Relaxed structures from a DFT study of these cases:
- an O vacancy with added H near the interface of orthorhombic HfO2(100) on amorphous SiO2
- an O vacancy near the interface of orthorhombic HfO2(100) on amorphous SiO2

They can include metastable forms and reference structures, such as a clean host or a free molecule. Learned potentials proposed many of the starting structures, and made any amorphous part.

A periodic cell (Hf50O173Si37, charge -2), relaxed in HSE06:
260
Lattice="11.2608 0 0 0.0512 11.2991 0 0 0 25.829" pbc="T T T"
O 9.644 7.961 0.01
O 11.176 10.199 0.023
O 6.718 1.05 0.137
O 2.876 5.998 0.169
O 4.935 7.62 0.223
O 9.28 1.885 0.266
O 0.341 6.756 0.326
O 7.235 8.835 0.251
O 4.881 4.144 0.397
O 2.451 10.913 0.386
Hf 9.072 4.104 0.949
Hf 2.393 1.823 0.955
Hf 1.091 4.952 0.986
Hf 3.543 9.301 1.136
Hf 11.25 8.562 1.198
Hf 5.872 2.78 1.342
Hf 4.619 5.851 1.307
Hf 6.809 10.667 1.274
Hf 10.423 0.594 1.428
Hf 8.189 7.37 1.404
O 8.762 10.695 1.729
O 4.22 1.594 1.773
O 10.862 3.678 1.829
O 6.556 6.18 1.868
O 1.847 8.416 1.899
O 0.944 1.071 2.429
O 7.662 3.307 2.396
O 2.005 3.374 2.414
O 5.306 10.033 2.401
O 9.881 7.889 2.55
O 3.184 5.542 2.644
O 8.853 5.58 2.556
O 4.141 7.856 2.649
O 6.453 0.998 2.702
O 10.989 10.176 2.664
O 0.708 6.1 2.934
O 5.282 4.009 2.991
O 7.468 8.644 2.961
O 3.015 10.657 2.996
O 9.762 1.608 3.084
Hf 4.598 0.488 3.615
Hf 0.259 2.819 3.608
Hf 7.027 5.091 3.644
Hf 2.413 7.275 3.629
Hf 9.239 9.639 3.718
Hf 7.919 1.787 4.005
Hf 3.42 4.042 4.019
Hf 10.257 6.262 4.023
Hf 5.623 8.542 3.979
Hf 1.261 10.808 3.984
O 3.48 1.946 4.434
O 10.29 4.205 4.484
O 5.798 6.489 4.46
O 1.247 8.725 4.505
O 8.065 11.042 4.502
O 0.51 1.26 4.982
O 7.266 3.535 5.024
O 9.52 8.057 5.03
O 5.029 10.296 5.01
O 2.729 5.78 5.091
O 1.661 3.52 5.174
O 8.43 5.787 5.174
O 3.908 8.026 5.246
O 10.679 10.314 5.24
O 6.151 1.268 5.269
O 6.919 8.784 5.648
O 9.121 1.998 5.721
O 4.658 4.227 5.692
O 0.164 6.492 5.728
O 2.45 11.01 5.696
Hf 2.278 1.765 6.258
Hf 9.058 4.047 6.269
Hf 4.526 6.312 6.304
Hf 0.059 8.586 6.282
Hf 6.817 10.833 6.277
Hf 10.287 0.594 6.612
Hf 5.847 2.834 6.637
Hf 1.352 5.085 6.644
Hf 8.067 7.397 6.586
Hf 3.581 9.588 6.662
O 4.11 1.717 7.149
O 10.892 3.922 7.099
O 6.386 6.2 7.084
O 8.636 10.733 7.125
O 1.858 8.481 7.19
O 0.803 1.11 7.539
O 3.113 5.602 7.629
O 9.857 7.897 7.596
O 5.372 10.174 7.616
O 7.622 3.394 7.682
O 1.989 3.329 7.816
O 8.717 5.641 7.762
O 10.98 10.152 7.826
O 6.493 1.141 7.91
O 4.231 7.907 7.86
O 7.491 8.507 8.29
O 9.722 1.665 8.387
O 5.275 3.919 8.36
O 0.738 6.131 8.427
O 3.027 10.757 8.358
Hf 4.729 0.595 8.912
Hf 0.176 2.823 8.876
Hf 6.937 5.161 8.888
Hf 9.2 9.709 8.933
Hf 2.4 7.324 9.018
Hf 10.088 6.362 9.134
Hf 3.461 3.92 9.235
Hf 1.169 10.739 9.213
Hf 5.684 8.626 9.252
Hf 7.918 1.905 9.377
O 5.686 6.544 9.638
O 10.15 4.205 9.665
O 1.17 8.736 9.758
O 3.53 1.921 9.889
O 8.131 11.197 9.857
O 0.658 1.215 10.049
O 2.918 5.655 10.123
O 9.589 8.117 10.151
O 5.116 10.388 10.194
O 8.302 5.97 10.319
O 1.581 3.518 10.43
O 7.304 3.7 10.408
O 10.623 10.378 10.409
O 3.875 8.122 10.53
O 6.135 1.448 10.589
O 6.983 8.895 10.895
O 4.682 4.205 11.005
O 10.756 6.176 11.099
O 2.33 10.874 11.089
O 9.132 2.203 11.158
Hf 2.201 1.603 11.44
Hf 4.519 6.327 11.384
Hf 9.12 4.344 11.451
Hf 1.303 5.341 11.533
Hf 0.425 8.109 11.557
Hf 6.659 10.908 11.62
Hf 9.975 0.41 11.751
Hf 8.307 7.593 11.791
Hf 5.95 3.082 12.112
O 6.41 6.344 12.127
Hf 3.303 9.456 12.169
O 0.378 1.584 12.49
O 8.361 11.015 12.483
O 10.845 4.064 12.551
O 3.045 5.788 12.702
O 9.928 8.446 12.794
O 3.532 1.202 12.892
O 8.806 5.906 12.984
O 6.11 1.325 13.13
O 1.962 3.357 13.131
O 4.63 7.725 13.108
O 5.136 10.425 13.058
O 7.527 3.871 13.207
Si 0.37 2.932 13.334
O 0.825 6.448 13.292
O 10.74 10.837 13.401
Si 6.126 7.257 13.499
O 7.299 8.314 13.453
O 4.607 3.624 13.622
Si 4.777 0.589 13.725
Si 10.257 9.469 14.03
O 2.696 9.974 14.043
Si 7.843 5.223 14.108
Si 2.249 6.347 14.054
Si 3.155 3.697 14.275
O 6.523 6.086 14.598
O 11.151 2.717 14.821
O 0.298 8.837 14.767
O 2.595 5.046 14.984
Si 1.884 9.039 15.045
O 2.555 7.558 15.057
O 9.107 9.558 15.179
O 4.711 0.794 15.358
O 2.867 2.57 15.424
O 8.706 5.038 15.474
O 0.426 0.345 16.005
Si 11.084 1.815 16.14
Si 4.08 1.976 16.288
O 9.511 1.67 16.508
O 5.056 3.27 16.527
O 9.572 7.355 16.517
O 1.861 9.568 16.611
Si 9.408 5.776 16.732
Si 9.234 8.934 16.652
O 10.793 5.004 17.064
Si 0.634 10.477 17.121
O 0.583 2.637 17.311
O 7.49 3.127 17.298
O 10.482 9.687 17.39
O 7.822 9.122 17.484
Si 6.038 3.638 17.742
O 3.645 1.517 17.8
Si 8.689 2.194 17.784
Si 11.067 3.796 18.114
O 8.629 5.582 18.125
O 6.099 5.201 18.194
O 0.982 11.251 18.51
O 8.063 0.944 18.583
O 9.714 3.079 18.685
Si 7.088 8.906 18.924
O 5.562 2.774 19.024
Si 7.355 5.827 19.041
O 5.462 9.013 19.157
Si 4.23 1.898 19.272
O 0.678 4.293 19.354
O 7.351 7.391 19.382
O 1.244 6.874 19.673
Si 8.431 0.126 19.919
O 7.742 9.994 19.931
Si 0.342 10.915 19.947
O 4.652 0.557 20.049
O 10.054 11.248 19.998
O 0.514 9.336 20.101
O 3.297 2.7 20.349
Si 1.161 5.415 20.37
O 3.06 8.693 20.36
O 7.487 5.061 20.451
Si 1.529 8.202 20.557
Si 4.664 8.766 20.566
O 2.64 5.118 20.912
O 0.972 0.448 21.133
O 8.018 1.007 21.185
O 5.085 4.373 21.213
O 5.163 7.434 21.337
Si 3.571 3.918 21.413
Si 4.665 0.199 21.631
O 5.027 9.928 21.634
Si 6.581 4.638 21.714
O 0.19 5.491 21.665
O 1.082 7.902 22.085
O 3.261 0.475 22.317
O 7.21 3.289 22.308
O 5.756 1.07 22.438
Si 7.242 1.689 22.389
Si 1.69 0.672 22.544
O 6.49 5.801 22.836
Si 0.459 6.594 22.83
Si 5.439 7.036 22.885
O 3.357 3.663 23.001
O 1.379 2.143 23.137
O 4.068 6.684 23.636
O 1.264 10.877 23.646
O 8.067 1.373 23.746
O 10.356 6.748 23.668
O 6.131 8.249 23.723
O 1.617 6.197 23.857
Si 2.502 2.846 24.121
Si 2.818 6.949 24.67
O 3.305 1.728 24.934
Si 7.905 1.895 25.246
O 2.647 8.473 25.158
Si 5.848 8.672 25.242
Si 1.156 11.05 25.235
Si 10.147 6.417 25.262
O 1.872 3.567 25.48
O 10.638 4.778 25.509
O 7.419 3.395 25.592
O 5.182 10.09 25.638
O 0.585 1.214 25.739
O 8.598 5.874 25.793

A periodic cell (Hf50O173Si37, charge +1, net moment 1 μB), relaxed in HSE06:
260
Lattice="11.2608 0 0 0.0512 11.2991 0 0 0 25.829" pbc="T T T"
O 11.156 10.234 0.02
O 6.706 1.094 0.127
O 2.869 6.022 0.136
O 4.937 7.658 0.21
O 9.266 1.917 0.266
O 0.331 6.773 0.304
O 7.235 8.858 0.252
O 4.868 4.159 0.401
O 2.437 10.924 0.367
Hf 2.397 1.841 0.92
Hf 9.071 4.123 0.919
Hf 1.086 4.963 0.908
Hf 3.544 9.302 1.055
Hf 11.246 8.583 1.166
Hf 6.798 10.699 1.228
Hf 5.878 2.803 1.325
Hf 4.614 5.884 1.26
Hf 10.418 0.619 1.402
Hf 8.189 7.392 1.382
O 8.749 10.718 1.735
O 4.219 1.62 1.769
O 10.862 3.717 1.819
O 6.544 6.206 1.865
O 1.849 8.441 1.872
O 0.935 1.107 2.424
O 7.665 3.339 2.394
O 2.011 3.407 2.408
O 5.314 10.07 2.379
O 9.882 7.919 2.534
O 3.211 5.583 2.633
O 8.847 5.605 2.559
O 4.144 7.9 2.64
O 10.993 10.203 2.649
O 6.46 1.03 2.7
O 0.717 6.139 2.927
O 5.291 4.014 3.012
O 7.476 8.646 2.978
O 3.015 10.703 3.002
O 9.764 1.638 3.083
Hf 4.588 0.525 3.569
Hf 0.258 2.853 3.571
Hf 7.025 5.112 3.612
Hf 2.402 7.306 3.578
Hf 9.231 9.677 3.675
Hf 5.63 8.571 3.938
Hf 1.259 10.85 3.946
Hf 7.917 1.824 3.979
Hf 3.419 4.074 3.978
Hf 10.259 6.295 3.982
O 3.489 1.983 4.443
O 10.3 4.242 4.492
O 5.811 6.516 4.475
O 1.258 8.769 4.49
O 8.072 11.076 4.51
O 0.514 1.3 4.988
O 7.274 3.575 5.028
O 9.529 8.095 5.027
O 5.047 10.333 4.994
O 2.743 5.82 5.086
O 1.667 3.557 5.183
O 8.432 5.829 5.197
O 10.67 10.354 5.217
O 6.16 1.313 5.289
O 3.945 8.062 5.258
O 9.129 2.048 5.719
O 4.658 4.271 5.7
O 0.168 6.533 5.697
O 6.925 8.816 5.669
O 2.463 11.065 5.696
Hf 2.295 1.814 6.225
Hf 9.074 4.088 6.238
Hf 4.563 6.328 6.244
Hf 0.059 8.613 6.217
Hf 6.824 10.867 6.238
Hf 10.311 0.645 6.551
Hf 5.848 2.889 6.617
Hf 1.352 5.132 6.607
Hf 8.081 7.426 6.563
Hf 3.638 9.657 6.58
O 10.889 3.982 7.132
O 6.397 6.25 7.122
O 1.906 8.543 7.111
O 8.632 10.825 7.147
O 4.109 1.783 7.162
O 0.818 1.154 7.544
O 3.127 5.678 7.647
O 9.844 7.962 7.615
O 5.384 10.237 7.618
O 7.63 3.448 7.683
O 8.76 5.693 7.825
O 10.981 10.19 7.76
O 6.491 1.19 7.934
O 1.972 3.41 7.877
O 4.259 7.975 7.897
O 0.741 6.282 8.305
O 7.485 8.595 8.328
O 3.054 10.798 8.339
O 9.736 1.761 8.378
O 5.285 3.991 8.382
Hf 2.449 7.43 8.808
Hf 9.179 9.724 8.834
Hf 4.707 0.653 8.884
Hf 0.171 2.893 8.866
Hf 6.972 5.207 8.858
Hf 1.186 10.818 9.065
Hf 10.166 6.438 9.172
Hf 7.902 1.932 9.3
Hf 3.458 4.054 9.256
Hf 5.686 8.711 9.29
O 1.183 8.757 9.63
O 10.336 4.375 9.806
O 5.894 6.675 9.76
O 3.51 1.95 9.915
O 8.222 11.236 9.936
O 0.622 1.258 10.048
O 2.583 5.809 10.203
O 9.528 8.149 10.207
O 5.117 10.471 10.225
O 10.646 10.382 10.302
O 7.296 3.726 10.391
O 8.395 5.956 10.411
O 6.182 1.484 10.604
O 1.607 3.546 10.591
O 3.903 8.162 10.621
O 6.941 8.948 11.041
O 2.181 10.874 11.013
O 9.186 2.251 11.062
O 4.583 4.162 11.056
O 11.267 6.548 11.067
Hf 4.461 6.237 11.182
Hf 2.167 1.597 11.41
Hf 9.07 4.278 11.441
Hf 0.043 8.671 11.385
Hf 9.945 0.462 11.627
Hf 6.688 10.956 11.645
Hf 1.339 5.249 11.706
Hf 8.078 7.505 11.884
Hf 5.96 3.015 12.088
O 1.742 8.324 12.244
Hf 3.217 9.611 12.157
O 6.146 6.237 12.351
O 0.315 1.601 12.546
O 10.919 4.173 12.59
O 8.417 11.154 12.554
O 2.908 6.02 12.838
O 9.748 8.236 12.826
O 3.376 0.897 12.894
O 8.777 5.751 12.947
O 10.908 10.348 12.881
O 5.104 10.271 13.02
O 5.985 1.207 13.084
O 7.676 3.622 13.186
O 1.941 3.465 13.269
Si 0.35 2.955 13.397
O 4.584 3.391 13.539
Si 4.695 0.427 13.734
O 7.199 8.014 13.681
Si 6.165 6.836 13.894
Si 10.219 9.33 13.958
O 2.73 9.75 14.126
Si 8.072 4.913 14.163
Si 3.242 3.56 14.364
Si 3.241 6.405 14.417
O 4.67 7.161 14.379
O 0.228 8.754 14.745
O 11.073 2.735 14.844
O 6.745 5.606 14.78
O 3.179 4.971 15.138
Si 1.795 8.91 15.121
O 9.097 9.626 15.075
O 2.249 7.355 15.198
O 4.647 0.63 15.351
O 2.838 2.416 15.428
O 9.094 4.859 15.404
O 0.376 0.336 15.928
Si 11.053 1.812 16.169
Si 4.051 1.811 16.323
O 9.502 7.352 16.372
O 9.497 1.633 16.538
O 5.05 3.094 16.469
Si 9.153 8.937 16.561
O 1.744 9.533 16.63
Si 9.5 5.772 16.706
Si 0.529 10.488 17.096
O 10.896 5.128 17.206
O 0.575 2.67 17.286
O 7.474 3.079 17.26
O 10.379 9.694 17.319
O 7.731 9.114 17.354
Si 6.005 3.555 17.691
O 3.612 1.401 17.828
Si 8.684 2.193 17.811
O 8.545 5.545 17.96
O 6.03 5.128 18.097
Si 11.097 3.818 18.154
O 0.79 0.023 18.448
O 8.089 0.949 18.628
O 9.71 3.123 18.66
Si 7.04 8.884 18.83
Si 7.294 5.784 18.918
O 5.532 2.712 18.979
O 5.432 9.025 19.127
O 7.285 7.351 19.22
Si 4.21 1.843 19.293
O 0.723 4.219 19.411
O 1.272 6.838 19.654
O 7.761 9.924 19.83
Si 8.425 0.062 19.929
Si 0.33 10.9 19.923
O 0.576 9.324 19.952
O 4.653 0.524 20.082
O 10.041 11.181 20.081
O 3.282 2.673 20.344
O 7.463 5.045 20.339
Si 1.185 5.394 20.383
O 3.077 8.675 20.375
Si 1.54 8.189 20.508
Si 4.679 8.762 20.561
O 2.661 5.113 20.935
O 1.015 0.413 21.088
O 7.956 0.879 21.212
O 5.099 4.33 21.164
O 5.199 7.424 21.308
Si 3.587 3.897 21.397
Si 6.601 4.615 21.634
O 5.063 9.906 21.647
Si 4.675 0.173 21.666
O 0.191 5.498 21.658
O 1.027 7.943 22.029
O 7.252 3.265 22.209
O 3.264 0.421 22.35
Si 7.23 1.671 22.373
Si 1.693 0.649 22.517
O 5.731 1.085 22.477
O 6.514 5.766 22.774
Si 0.44 6.631 22.791
Si 5.476 7.011 22.849
O 3.391 3.649 22.991
O 1.397 2.127 23.107
O 4.101 6.684 23.621
O 10.344 6.775 23.646
O 1.226 10.88 23.631
O 8.067 1.401 23.738
O 6.179 8.209 23.712
O 1.612 6.249 23.818
Si 2.514 2.837 24.084
Si 2.831 6.964 24.617
O 3.309 1.735 24.933
O 2.666 8.487 25.127
Si 7.899 1.93 25.224
Si 10.137 6.442 25.23
Si 5.868 8.683 25.203
Si 1.139 11.072 25.211
O 1.871 3.574 25.443
O 10.629 4.794 25.477
O 7.412 3.428 25.588
O 5.199 10.107 25.591
O 0.581 1.238 25.733
O 8.596 5.897 25.789
O 9.638 7.984 25.823

A periodic cell (HHf50O173Si37, charge +3), relaxed in HSE06:
261
Lattice="11.2608 0 0 0.0512 11.2991 0 0 0 25.829" pbc="T T T"
O 11.134 10.228 0.018
O 6.688 1.081 0.121
O 2.842 6.017 0.096
O 9.248 1.888 0.25
O 4.913 7.665 0.207
O 0.31 6.752 0.281
O 7.216 8.845 0.266
O 4.848 4.136 0.395
O 2.42 10.916 0.359
Hf 2.394 1.821 0.898
Hf 9.062 4.093 0.89
Hf 1.07 4.944 0.872
Hf 3.524 9.288 1.035
Hf 11.227 8.562 1.138
Hf 4.591 5.875 1.21
Hf 6.782 10.69 1.217
Hf 5.87 2.78 1.305
Hf 10.406 0.599 1.385
Hf 8.173 7.368 1.366
O 8.732 10.695 1.743
O 4.211 1.597 1.772
O 10.851 3.696 1.806
O 6.52 6.181 1.851
O 1.83 8.421 1.862
O 0.921 1.085 2.418
O 7.657 3.319 2.381
O 2.005 3.382 2.408
O 5.32 10.054 2.395
O 9.871 7.898 2.521
O 3.208 5.564 2.601
O 8.833 5.583 2.554
O 4.128 7.894 2.648
O 10.982 10.179 2.64
O 6.457 1.013 2.698
O 0.705 6.117 2.918
O 5.286 3.971 3.017
O 7.47 8.6 3
O 3.009 10.682 2.998
O 9.754 1.619 3.08
Hf 0.249 2.828 3.545
Hf 2.378 7.281 3.543
Hf 4.583 0.502 3.552
Hf 7.01 5.087 3.58
Hf 9.214 9.656 3.648
Hf 3.411 4.045 3.935
Hf 5.616 8.55 3.931
Hf 1.25 10.828 3.921
Hf 7.912 1.806 3.958
Hf 10.243 6.276 3.956
O 3.484 1.954 4.449
O 10.297 4.224 4.49
O 5.802 6.489 4.472
O 1.252 8.745 4.484
O 8.07 11.057 4.521
O 0.509 1.275 4.981
O 7.274 3.557 5.021
O 9.524 8.075 5.025
O 5.04 10.316 5.015
O 2.742 5.793 5.056
O 1.662 3.529 5.176
O 8.421 5.814 5.197
O 10.656 10.336 5.21
O 6.154 1.294 5.29
O 3.957 8.037 5.293
O 9.12 2.029 5.724
O 4.656 4.244 5.686
O 0.161 6.515 5.694
O 6.919 8.799 5.692
O 2.453 11.033 5.696
Hf 2.295 1.777 6.194
Hf 9.07 4.073 6.207
Hf 4.572 6.279 6.201
Hf 0.044 8.6 6.183
Hf 6.831 10.845 6.223
Hf 10.303 0.621 6.524
Hf 8.085 7.409 6.548
Hf 5.856 2.87 6.585
Hf 1.346 5.105 6.55
Hf 3.644 9.64 6.577
O 10.884 3.971 7.125
O 6.391 6.247 7.127
O 1.885 8.533 7.101
O 4.106 1.793 7.182
O 8.625 10.802 7.171
O 0.798 1.146 7.533
O 3.121 5.644 7.619
O 9.846 7.951 7.626
O 7.62 3.449 7.683
O 5.403 10.217 7.662
O 8.769 5.685 7.831
O 10.979 10.17 7.77
O 6.494 1.185 7.936
O 1.968 3.381 7.869
O 4.214 7.996 7.975
O 0.739 6.248 8.308
O 3.059 10.826 8.315
O 9.733 1.758 8.388
O 5.277 4.001 8.369
O 7.492 8.547 8.38
Hf 2.389 7.408 8.746
Hf 0.146 2.9 8.835
Hf 6.978 5.199 8.832
Hf 9.188 9.709 8.844
Hf 4.714 0.645 8.864
Hf 1.189 10.849 9.029
Hf 3.452 4.011 9.173
Hf 10.16 6.455 9.164
Hf 7.907 1.925 9.284
Hf 5.682 8.712 9.297
O 5.749 6.599 9.724
O 1.274 8.784 9.675
O 10.369 4.409 9.835
O 3.559 1.99 9.921
O 0.651 1.292 10.037
O 8.227 11.224 9.956
O 2.788 5.83 10.172
O 9.592 8.156 10.241
O 10.688 10.395 10.332
O 5.061 10.478 10.293
O 7.324 3.726 10.377
O 8.385 5.984 10.412
O 1.657 3.577 10.543
O 6.208 1.48 10.6
O 4.044 8.209 10.81
O 2.241 10.939 10.931
O 4.658 4.258 10.981
O 6.96 8.941 11.039
O 9.202 2.257 11.083
O 0.157 6.613 11.056
Hf 4.544 6.28 11.289
Hf 2.187 1.622 11.379
Hf 9.079 4.287 11.442
Hf 0.148 8.722 11.425
Hf 6.742 10.955 11.638
Hf 9.975 0.475 11.651
Hf 1.384 5.233 11.653
Hf 8.158 7.538 11.89
Hf 5.998 3.032 12.039
Hf 3.372 9.741 12.026
O 6.21 6.291 12.372
O 1.861 8.564 12.364
O 0.366 1.632 12.526
O 10.966 4.21 12.565
O 8.447 11.144 12.57
O 2.901 6.09 12.809
O 9.825 8.252 12.824
O 3.384 0.794 12.89
O 10.938 10.389 12.948
O 8.805 5.767 12.95
O 6.017 1.229 13.063
O 5.139 10.267 13.097
O 1.972 3.515 13.246
O 7.665 3.661 13.172
Si 0.383 2.987 13.381
O 4.577 3.398 13.451
Si 4.758 0.458 13.742
O 7.268 8.071 13.685
Si 6.229 6.91 13.917
Si 10.214 9.349 13.984
Si 8.082 4.938 14.17
Si 3.279 3.602 14.338
O 4.692 7.24 14.274
Si 3.274 6.467 14.39
O 2.597 9.949 14.404
H 2.393 10.859 14.653
O 11.111 2.728 14.816
O 6.759 5.658 14.786
O 0.189 8.71 14.796
O 3.249 5.027 15.09
O 9.067 9.633 15.066
O 2.335 7.436 15.217
O 4.643 0.66 15.348
Si 1.685 8.893 15.318
O 2.879 2.459 15.398
O 9.088 4.858 15.413
O 0.413 0.325 15.949
Si 11.095 1.827 16.161
Si 4.073 1.857 16.336
O 9.447 7.357 16.372
O 9.54 1.655 16.507
O 5.096 3.109 16.469
Si 9.059 8.935 16.555
Si 9.495 5.776 16.725
O 1.594 9.496 16.811
O 0.637 2.714 17.233
O 10.916 5.155 17.182
Si 0.388 10.527 17.189
O 7.506 3.02 17.311
O 7.621 9.101 17.305
O 10.244 9.73 17.336
Si 6.045 3.524 17.727
O 3.589 1.434 17.815
Si 8.758 2.17 17.824
O 8.569 5.52 17.989
Si 11.149 3.843 18.129
O 6.062 5.094 18.121
O 0.528 0.155 18.491
O 8.272 0.876 18.622
O 9.781 3.124 18.644
Si 6.975 8.867 18.807
Si 7.313 5.773 18.945
O 5.538 2.663 18.986
O 5.373 8.984 19.112
O 7.281 7.345 19.191
Si 4.188 1.84 19.303
O 0.79 4.237 19.372
O 1.293 6.849 19.633
O 0.678 9.37 19.828
O 7.686 9.916 19.795
Si 8.415 0.008 19.969
Si 0.262 10.902 19.989
O 4.582 0.498 20.072
O 3.28 2.692 20.347
O 9.979 10.99 20.332
O 7.485 5.059 20.375
Si 1.208 5.409 20.369
Si 1.533 8.202 20.49
O 3.079 8.652 20.456
Si 4.679 8.746 20.58
O 2.674 5.136 20.953
O 0.998 0.437 21.094
O 7.864 0.906 21.158
O 5.114 4.335 21.155
O 5.232 7.413 21.311
Si 3.599 3.915 21.4
O 0.182 5.506 21.619
O 5.095 9.904 21.639
Si 4.653 0.158 21.66
Si 6.606 4.619 21.658
O 0.905 7.989 21.974
O 7.247 3.268 22.24
O 3.244 0.367 22.362
Si 7.187 1.673 22.362
Si 1.683 0.641 22.522
O 5.68 1.111 22.462
Si 0.389 6.653 22.747
O 6.505 5.756 22.81
Si 5.479 7.009 22.855
O 3.407 3.657 22.994
O 1.411 2.122 23.113
O 4.09 6.704 23.615
O 10.301 6.749 23.623
O 1.192 10.871 23.625
O 8.034 1.361 23.718
O 6.18 8.209 23.717
O 1.584 6.305 23.763
Si 2.533 2.833 24.075
Si 2.803 6.977 24.585
O 3.325 1.733 24.934
O 2.639 8.493 25.125
Si 7.882 1.905 25.198
Si 10.114 6.42 25.204
Si 5.856 8.682 25.2
Si 1.119 11.061 25.201
O 1.871 3.56 25.436
O 10.614 4.77 25.455
O 7.4 3.405 25.572
O 5.187 10.105 25.599
O 0.569 1.229 25.731
O 8.58 5.873 25.784
O 9.616 7.964 25.808
